First-principles data

Q: What does r²SCAN+U+rVV10 give for CaTi4O8 (P-1)?
A: The bulk modulus is 93 GPa.

Task: estimate the r²SCAN+rVV10 result for the (100) surface plane of ordered In0.5Ga0.5N (#26).
Answer: surface energy 1.8 J/m2

Task: estimate the DFT-HSE06 result for ordered ZnBeSe1.5S0.5 (#5).
Answer: complexity factor of the holes in HSE06 1.1, hole mass in HSE06, in the lightest direction 0.33 mₑ, hole mass in HSE06, in the heaviest direction 1.42 mₑ, least vertical distance from the holes' band to the next, near its edge, in HSE06 0.05 eV, assured complexity factor of the holes in HSE06 1.1 and assured density-of-states mass of the holes in HSE06 0.61 mₑ

Q: What does DFT-r2SCAN give for TiTa2W5Hg (#129)?
A: The formation energy is -0.1 eV/atom.

Q: What does r²SCAN+rVV10 give for TiNb2S6 (#193)?
A: The volume is 19 Å³/atom.

Q: What does DFT-r2SCAN give for Al2WO6 (P42/mnm)?
A: The magnetic moment is 0.0 μB/atom.

Task: estimate the DFT-r2SCAN result for the (110) surface of PtGeAs (P213).
Answer: surface energy 0.9 J/m2

Q: What does DFT-r2SCAN give for Ca2WH6 (#166)?
A: The volume is 11 Å³/atom.

Task: estimate the DFT-HSE06 result for Li4ZnTeO6 (#70).
Answer: volume 9 Å³/atom

Q: What does DFT-HSE06 give for Sr15PdTi16O48 (#107)?
A: The calculated band gap is 3.5 eV.

Q: What does DFT-r2SCAN give for the (0001) surface plane of LuHf2Re6 (#166)?
A: The surface energy is 2.8 J/m2.

Task: estimate the HSE06+TS (on r²SCAN+D4's structures) result for GaTa52Se27 (I4) (scheme: MBD-FI, parts: layers).
Answer: exfoliation energy in HSE06+TS 17.0 meV/Å²